Simulation summary

A neutral Au-on-Ni antisite in HfNi4Au in F-43m (24-atom cell) was studied in DFT-LDA, where its density of states within about 0.4 eV of the Fermi level equals 0.672 states/eV per atom.